First-principles data

Formula & Symmetry & System & Functional & Result \\
\hline
orthorhombic TiTa2C & Cmmm & lattice parameters set to ZrTa2C values & LDA & density of states N(E) averaged over approximately EF ± 0.2 eV 0.703 states/eV per atom; mean carrier speed at the Fermi energy 2.868 10⁵ m/s \\
tetragonal Hg2Be2S3Te & P4mm & - & r²SCAN & density of states N(E) averaged over approximately EF ± 0.2 eV 0.290 states/eV per atom \\
NiMo5Ir2 & P-4m2 & - & GGA-PBEsol & density of states N(E) averaged over approximately EF ± 0.2 eV 1.017 states/eV per atom \\
orthorhombic NiPtCuAl3 & Pmm2 & - & SG4 & density of states N(E) averaged over approximately EF ± 0.2 eV 0.434 states/eV per atom \\
tetragonal LuIrSi3 & I4mm & - & HSE06 & density of states N(E) averaged over approximately EF ± 0.2 eV 0.187 states/eV per atom \\
tetragonal FeCo5Li2 & I4/mmm & -1.6% strain applied along the [100] axis & GGA-PBEsol & density of states N(E) averaged over approximately EF ± 0.2 eV 0.978 states/eV per atom; spin polarisation in the vicinity of the Fermi level -64.16 %; highest spin magnetic moment among all atomic sites 2.482 Bohr magnetons; total energy per atom referenced to zero strain 1.444 meV per atom; σ_uniaxial (tensile > 0) -2.784 GPa \\
monoclinic Rh3AgCu4 & P2/m & - & GGA-PBEsol & density of states N(E) averaged over approximately EF ± 0.2 eV 0.850 states/eV per atom \\
tetragonal BaPtIrSi2 & I-4m2 & - & SCAN+rVV10 & density of states N(E) averaged over approximately EF ± 0.2 eV 0.339 states/eV per atom \\
hexagonal TaC & P6_3/mmc & - & rev-vdW-DF2 & density of states N(E) averaged over approximately EF ± 0.2 eV 0.409 states/eV per atom; mean carrier speed at the Fermi energy 6.509 10⁵ m/s \\
monoclinic FeAuSb4 & P2/m & - & v2-sregTM & density of states N(E) averaged over approximately EF ± 0.2 eV 0.457 states/eV per atom \\
orthorhombic RhAlCu2 & Pmm2 & -2% isotropic strain within the (001) plane & HSE06 & density of states N(E) averaged over approximately EF ± 0.2 eV 0.287 states/eV per atom; total energy per atom referenced to zero strain 9.949 meV per atom; mean in-plane stress (negative in compression) -6.042 GPa \\
monoclinic La4CoAg2 & C2/m & at 4 GPa & vdW-DF3-opt2 & density of states N(E) averaged over approximately EF ± 0.2 eV 0.916 states/eV per atom \\
orthorhombic Fe2CoNi4 & Imm2 & lattice parameters set to Fe2PtNi4 values & HSE06 & density of states N(E) averaged over approximately EF ± 0.2 eV 0.322 states/eV per atom; spin polarisation in the vicinity of the Fermi level -41.30 %; highest spin magnetic moment among all atomic sites 3.359 Bohr magnetons \\
tetragonal LuScSi & I4/mmm & (001)-plane biaxial strain: -3%, cell clamped out of plane & rMS-RPBEl & density of states N(E) averaged over approximately EF ± 0.2 eV 1.076 states/eV per atom; total energy per atom referenced to zero strain 27.81 meV per atom; mean in-plane stress (negative in compression) -5.790 GPa \\
cubic La3CoO & Pm-3m & - & HSE06 & density of states N(E) averaged over approximately EF ± 0.2 eV 0.673 states/eV per atom; spin polarisation in the vicinity of the Fermi level -10.83 %; highest spin magnetic moment among all atomic sites 2.069 Bohr magnetons \\
MoCo2PtSi5 & Cm & - & GGA-PBEsol & density of states N(E) averaged over approximately EF ± 0.2 eV 0.161 states/eV per atom \\